DFT results

[PET-MAD-S 1.6 (machine-learned potential)] monoclinic LaHf2Zn3In6 [C2/m, monoclinic]: enthalpy of formation = -0.3 eV per atom
[r2SCAN] monoclinic Li2BiSbSe4 [P2/m, monoclinic]: electron effective mass m* = 0.21 m_e
[B1WC] ZrOHI [R-3m], on the lattice of ThOHI: calculated direct gap Eg,dir = 3.494 eV
[DD-PBE0] orthorhombic Sc2In3AlN6 [Cmmm, orthorhombic], cell parameters taken from Sc2Ga3AlN6: calculated band-gap energy = 2.8 eV
[r2SCAN] Ca2ZnAl3 [R-3m]: ρ0 × λ (∥ c) = 12.66 10⁻¹⁶ Ω m²
[EAM (force field)] tetragonal WMoPt4 [P4/mmm, tetragonal]: lowest optical-branch frequency at the BZ center (negative for an imaginary mode) = 47.41 cm⁻¹
[PBEsol] monoclinic Au3Ag2 [C2/m, monoclinic], at p = 2 GPa: atomic volume = 17 A^3/atom
[TASK] InGaAl2N4 [P-42m], +1% biaxial strain in the (001) plane: calculated band-gap energy = 3.0 eV